Computed values

the reaction CHC(O)CHCO* + O* → CC(O)CHCO* + OH* on Ru(10-11) | rev-vdW-DF2 | C–H distance in the transition state, breaking bond 1.40 Å | hydrogen-oxygen distance in the activated complex (bond being formed) 1.23 Å | ν_imag of the transition state (magnitude, slab frozen) 1516 cm-1 | q_ads(TS), net Bader charge -2.13 e | ZPE correction to the forward barrier -0.14 eV
the reaction cyclo[CCHCH(O)CHCHCH]* + O* → cyclo[CCCH(O)CHCHCH]* + OH* on Rh(211) | rev-vdW-DF2 | C–H distance in the transition state, breaking bond 1.51 Å | hydrogen-oxygen distance in the activated complex (bond being formed) 1.15 Å | ν_imag of the transition state (magnitude, slab frozen) 1035 cm-1 | q_ads(TS), net Bader charge -1.30 e | ZPE correction to the forward barrier -0.14 eV
CCHCHC* + O* → CCHCC* + OH* step on the (110) surface of Mo | rev-vdW-DF2 | C–H distance in the transition state, breaking bond 1.56 Å | hydrogen-oxygen distance in the activated complex (bond being formed) 1.26 Å | ν_imag of the transition state (magnitude, slab frozen) 1565 cm-1 | q_ads(TS), net Bader charge -2.73 e | ZPE correction to the forward barrier -0.16 eV
CH3CHC(O)CCHCHC* → CH3CC(O)CCHCHC* + H* on Ir(111) | rev-vdW-DF2 | C–H distance in the transition state, breaking bond 1.50 Å | ν_imag of the transition state (magnitude, slab frozen) 669 cm-1 | q_ads(TS), net Bader charge -0.64 e | ZPE correction to the forward barrier -0.15 eV